Calculated properties

With SCAN, we obtain for dizirconium silicide (space group I4/mcm, #140) a density of states within about 0.4 eV of the Fermi level of 0.518 states/eV per atom.